Computed values

monoclinic WTa2CN2 in Pm | GGA-PBEsol | D(E) averaged from about 0.2 eV below to about 0.2 eV above E_F: 0.147 states/eV per atom
trigonal NbTaN2 in P3m1 | GGA-PBEsol | D(E) averaged from about 0.2 eV below to about 0.2 eV above E_F: 0.251 states/eV per atom
B2 PtSc | GGA-PBEsol | D(E) averaged from about 0.2 eV below to about 0.2 eV above E_F: 0.586 states/eV per atom | average band velocity magnitude at E_F: 7.666 10⁵ m/s | Drude plasma energy ħω_p averaged over directions: 7.309 eV | direction-averaged resistivity scaling figure of merit (ρ_0λ): 7.182 10⁻¹⁶ Ω m²
W3Ag in Cmmm, at 3 GPa | GGA-PBEsol | D(E) averaged from about 0.2 eV below to about 0.2 eV above E_F: 0.598 states/eV per atom | average band velocity magnitude at E_F: 5.512 10⁵ m/s
orthorhombic Hf4CN3 in Cmmm | rSCAN | D(E) averaged from about 0.2 eV below to about 0.2 eV above E_F: 0.231 states/eV per atom
orthorhombic MoW2 in Fmmm | PBEsol+SOC | D(E) averaged from about 0.2 eV below to about 0.2 eV above E_F: 0.511 states/eV per atom | average band velocity magnitude at E_F: 6.966 10⁵ m/s
B2 ZrCu | r²SCAN | D(E) averaged from about 0.2 eV below to about 0.2 eV above E_F: 1.341 states/eV per atom | average band velocity magnitude at E_F: 3.052 10⁵ m/s | largest on-site spin moment: 0.000 μ_B
NbSe2, 2D form, +1% equibiaxial in-plane strain | GGA-PBEsol | D(E) averaged from about 0.2 eV below to about 0.2 eV above E_F: 0.922 states/eV per atom